DFT results

Pd(111) on HfGeO4(112) (scheelite structure) by r²SCAN+rVV10 with HSE06 band edges → electron barrier height 3.21 eV
monoclinic Pd7Se2(10-1)/tetragonal ZrO2(100) stack by r²SCAN+rVV10 with HSE06 band edges (remark: this method failed a lab check: a barrier's change between two metals on one substrate) → electron barrier height 2.38 eV, hole barrier height 3.31 eV
β-Al0.75In0.25GaO3/β-Ga2O3 heterojunction, coherently strained to (−201)-oriented β-Ga2O3 by a dielectric-dependent hybrid + SOC → conduction-band offset (second layer minus the first layer) -0.544 eV, calculated bandgap of the first layer 5.527 eV, calculated bandgap of the second layer 5.050 eV
R-3m Sb(0001) on Fm-3m NbN(100) by r²SCAN+rVV10 → separation work 0.78 J/m², closest atomic contact across the interface 2.89 Å, contact potential difference 1.17 eV
chalcopyrite ZnSnSb2(110) on cubic GaSb(110) by r²SCAN+rVV10 → separation work 1.34 J/m², minimum atom–atom separation across the interface 2.59 Å, potential energy step across the interfacial dipole layer 0.02 eV
hexagonal Dy(10-10) on cubic Y2O3(110) by r²SCAN+rVV10 → closest atomic contact across the interface 2.15 Å, dipole potential step across the interface 2.14 eV
Ni in place of Ti at the interface of TiC(111) on 4H-SiC(0001), 3.05×10¹⁴ per cm² by r2SCAN (remark: the cell has a built-in field; a lone dopant may differ; an idealized interface; this method failed its lab check on Si and Ge) → ΦBn 0.89 eV, valence-band Schottky barrier 1.71 eV
Al0.8Nb0.2O1.7 on a GaN substrate by dielectric-dependent PBE0 (remark: a learned potential made the glass) → calculated energy gap of the insulator 6.671 eV
NaTl-type LiGa(110) on cubic ScPtSb(110) by r²SCAN+rVV10 (remark: this method failed a lab check: work of separation) → separation work 2.25 J/m²
cubic LuMg(111) on hexagonal perovskite Ba5Nb4O15(0001) by r²SCAN+rVV10 (remark: this method failed a lab check: work of separation) → separation work 2.57 J/m²
cubic LaAlO3(110) on trigonal SiO2(10-10) by r²SCAN+rVV10 → closest atomic contact across the interface 1.59 Å
cubic RhSi(110)/tetragonal AlInP2(112) [zincblende (110)] stack by r²SCAN+rVV10 with HSE06 band edges (remark: this method failed a lab check: a barrier's change between two metals on one substrate) → electron barrier height 1.01 eV, hole barrier height 1.18 eV
RhSi contact to Si(001), with interfacial B by r2SCAN → γ_int 1.40 J/m²
cubic LaPb3(111) on cubic Li2S(111) by r²SCAN+rVV10 (remark: this method failed a lab check: work of separation) → separation work 0.53 J/m²
crystalline MoYN2 on amorphous HfO2 with 2 O/nm² between them by r2SCAN (remark: a learned potential made the glass) → work function Φ of the detached electrode 3.869 eV, unrelaxed work of separation 3.213 J/m²
Hf0.7Ga0.3O1.85 on an In2AsP substrate by dielectric-dependent PBE0 (remark: a learned potential made the glass; this method failed its lab check) → calculated energy gap of the insulator 5.968 eV
Ca-terminated CaZrO3(010)/CuPd(110) interface by r²SCAN+rVV10 → equilibrium interfacial distance d0 2.34 Å
Ni contact to 4H-SiC(000-1) by r²SCAN with HSE06 band edges (remark: this method failed its lab check) → electron barrier height 1.35 eV, hole barrier height 1.79 eV; vs experimental value: Ni on SiC (4H): Schottky barrier for electrons = 1.7 eV (film, n-type epitaxial drift layer), Schottky barrier for holes = 1.56 eV ((0001) face, p-type, C-V)
B-terminated ScB2(0001)/In(101) interface by r²SCAN+rVV10 → ideal work of separation (W_sep) 2.46 J/m², metal–substrate work of adhesion Wa (not exceeding 2σ_metal) 1.03 J/m², θc 0 deg, equilibrium interfacial distance d0 2.17 Å
Sn3Ti on amorphous ZrO2 by r2SCAN (remark: a learned potential made the glass) → work function Φ of the detached electrode 4.029 eV, unrelaxed work of separation 0.867 J/m²
Al(111) on Al2O3(01−12) (corundum structure) by r²SCAN+rVV10 → equilibrium interfacial distance d0 2.00 Å
rhombohedral BaSiF6(11-20)/tetragonal CaO2(001) by r²SCAN+rVV10 with HSE06 band edges → valence-band offset (film minus the substrate) -3.87 eV, conduction-band offset (film minus the substrate) 1.33 eV
Co(0001)/1L-GeSe by r²SCAN+rVV10 with HSE06 band edges (remark: the sheet didn't stay whole; this method failed a lab check: a barrier's change between two contacts, against spectra) → electron barrier height 0.972 eV, hole barrier height 0.898 eV
Au2Ga contact to AlAs(001) by r2SCAN → γ_int 0.52 J/m²